DFT results

We ran HSE06 on an O vacancy with added NH near the interface of SiO2 on the polar faces of 4H-SiC (model 3) (0.8 Å into the amorphous SiO2 from interface 1, the Si face, (0001), of 4H-SiC against SiO2) (remark: one site in one model; one charge is only metastable; the passivant doesn't stay bonded at the defect; includes a wider rearrangement of the stack; its rebonding leaves an atom further out short of a bond; this method missed its lab check) and found that its thermodynamic charge-state transition energy (+2/0) measured from the valence band top of 4H-SiC is -0.32 eV.